Within r2SCAN, orthorhombic ordered Hf<sub>2.5</sub>Zr<sub>2.5</sub>Ga<sub>3</sub>(100) surface (Amm2, no. 38) (remark: on the ZrGa side of (100), next to Zr) is found to have an E<sub>a</sub>(H<sub>2</sub>* dissociation, r2SCAN) of 0.09 eV and a DFT-r2SCAN transition-state energy for bond cleavage in H<sub>2</sub> of -0.25 eV. Within r2SCAN, tetragonal Sn<sub>2</sub>BeMgP<sub>4</sub>(100) surface (I-4, no. 82) (remark: on (100), next to Be and Sn) is found to have an E<sub>a</sub>(H<sub>2</sub>* dissociation, r2SCAN) of 0.26 eV, an E<sub>a</sub>(H<sub>2</sub>(g) dissociative adsorption, r2SCAN) of 0.159 eV and a DFT-r2SCAN transition-state energy for bond cleavage in H<sub>2</sub> of 0.16 eV. The (100) surface of Zn4BeS5 (I-4m2) was studied in r2SCAN (remark: on (100), next to S and Zn), where its E<sub>a</sub>(H<sub>2</sub>* dissociation, r2SCAN) equals 1.47 eV, its E<sub>a</sub>(H<sub>2</sub>(g) dissociative adsorption, r2SCAN) equals 1.396 eV, its adsorption energy ΔE<sub>ads</sub> of H<sub>2</sub> dissociated into neighboring fragments, calculated with r2SCAN equals 1.19 eV and its DFT-r2SCAN transition-state energy for bond cleavage in H<sub>2</sub> equals 1.40 eV. orthorhombic Cd<sub>2</sub>Sr(011) surface (Imma, no. 74) was studied in r2SCAN (remark: on (011), next to Cd and Sr), where its E<sub>a</sub>(H<sub>2</sub>* dissociation, r2SCAN) equals 0.58 eV, its E<sub>a</sub>(H<sub>2</sub>(g) dissociative adsorption, r2SCAN) equals 0.518 eV and its DFT-r2SCAN transition-state energy for bond cleavage in H<sub>2</sub> equals 0.52 eV. Within r2SCAN, orthorhombic yttrium nickelate(121) surface (remark: on (121), next to Ni and O) is found to have an E<sub>a</sub>(H<sub>2</sub>* dissociation, r2SCAN) of 0.30 eV, an E<sub>a</sub>(H<sub>2</sub>(g) dissociative adsorption, r2SCAN) of 0.15 eV, an adsorption energy ΔE<sub>ads</sub> of H<sub>2</sub> dissociated into neighboring fragments, calculated with r2SCAN of -1.83 eV and a DFT-r2SCAN transition-state energy for bond cleavage in H<sub>2</sub> of 0.15 eV. tetragonal Bi<sub>3</sub>Ba<sub>7</sub>O<sub>2</sub>(001) surface (I4/mmm, no. 139) was studied in r2SCAN (remark: on the Ba2O side of (001), nearest to Ba and Bi), where its E<sub>a</sub>(H<sub>2</sub>* dissociation, r2SCAN) equals 0.38 eV, its E<sub>a</sub>(H<sub>2</sub>(g) dissociative adsorption, r2SCAN) equals 0.267 eV, its adsorption energy ΔE<sub>ads</sub> of H<sub>2</sub> dissociated into neighboring fragments, calculated with r2SCAN equals 0.18 eV and its DFT-r2SCAN transition-state energy for bond cleavage in H<sub>2</sub> equals 0.27 eV. The (110) surface of chalcopyrite GaAlAs2 (I-42d) was studied in r2SCAN (remark: on (110), next to Al and As), where its E<sub>a</sub>(H<sub>2</sub>* dissociation, r2SCAN) equals 0.82 eV, its E<sub>a</sub>(H<sub>2</sub>(g) dissociative adsorption, r2SCAN) equals 0.761 eV, its adsorption energy ΔE<sub>ads</sub> of H<sub>2</sub> dissociated into neighboring fragments, calculated with r2SCAN equals -0.22 eV and its DFT-r2SCAN transition-state energy for bond cleavage in H<sub>2</sub> equals 0.76 eV. Within r2SCAN, orthorhombic In<sub>5</sub>Y<sub>3</sub>(111) surface (Cmcm, no. 63) (remark: on (111), next to Y) is found to have an E<sub>a</sub>(H<sub>2</sub>* dissociation, r2SCAN) of 0.14 eV and a DFT-r2SCAN transition-state energy for bond cleavage in H<sub>2</sub> of -0.08 eV.